We ran r2SCAN+rVV10 on a free-standing (-101) film of 8 cation layers cut from monoclinic (P21/c) ZrO2 (with 3 NH3 taken up on each face per 35 Å² cell) (remark: not checked against measurements) and found that its surface stress along the cell's 5.23 Å edge (positive if tensile) is -0.01 N/m, its surface stress perpendicular to the cell's 5.23 Å edge (positive if tensile) is 0.77 N/m and its magnitude of the shear surface stress along the cell's 5.23 Å edge is 0.02 N/m.